- tetragonal Zr4GeSb (No. 124): r²SCAN (remark: metallic, and in good metals electrons carry most of the heat) bulk over shear modulus 1.47, longitudinal sound speed 5.62 km/s, transverse sound speed 3.36 km/s, mean sound speed 3.71 km/s, Debye temperature 398 K, minimum lattice thermal conductivity 0.89 W/(m K)
- Zr2Co2Ir (Immm): r²SCAN (remark: metallic, and in good metals electrons carry most of the heat) bulk over shear modulus 3.95, longitudinal sound speed 4.84 km/s, transverse sound speed 2.10 km/s, mean sound speed 2.38 km/s, Debye temperature 282 K, minimum lattice thermal conductivity 0.80 W/(m K)
- orthorhombic Sc4BiS2 (No. 63): r²SCAN (remark: metallic, and in good metals electrons carry most of the heat) bulk over shear modulus 1.96, longitudinal sound speed 5.35 km/s, transverse sound speed 2.95 km/s, mean sound speed 3.29 km/s, Debye temperature 355 K, minimum lattice thermal conductivity 0.83 W/(m K)
- orthorhombic RbVO(PO4) (No. 19): r2SCAN+U bulk over shear modulus 2.05, longitudinal sound speed 4.37 km/s, transverse sound speed 2.38 km/s, mean sound speed 2.65 km/s, Debye temperature 315 K, minimum lattice thermal conductivity 0.81 W/(m K)
- monoclinic La3AsO3 (No. 12): r²SCAN bulk over shear modulus 2.85, longitudinal sound speed 4.62 km/s, transverse sound speed 2.26 km/s, mean sound speed 2.53 km/s, Debye temperature 273 K, minimum lattice thermal conductivity 0.66 W/(m K)
- WMo3Te2Se2S4 (P3m1): r2SCAN+rVV10 (remark: metallic, and in good metals electrons carry most of the heat) bulk over shear modulus 1.50, longitudinal sound speed 3.82 km/s, transverse sound speed 2.27 km/s, mean sound speed 2.51 km/s, Debye temperature 274 K, minimum lattice thermal conductivity 0.62 W/(m K)
- RuTe2 (Pa-3): r²SCAN bulk over shear modulus 1.41, longitudinal sound speed 5.14 km/s, transverse sound speed 3.10 km/s, mean sound speed 3.43 km/s, Debye temperature 363 K, minimum lattice thermal conductivity 0.80 W/(m K)
- monoclinic CoPtGe2 (No. 11): r²SCAN (remark: metallic, and in good metals electrons carry most of the heat) bulk over shear modulus 1.99, longitudinal sound speed 4.99 km/s, transverse sound speed 2.74 km/s, mean sound speed 3.05 km/s, Debye temperature 372 K, minimum lattice thermal conductivity 0.98 W/(m K)